We ran GGA-PBEsol on a single V adatom on Al(111) (remark: the same calculation in r2SCAN+rVV10 missed its lab check on metal adatoms) and found that its adsorption energy from the free atom (negative if bound) is -3.315 eV.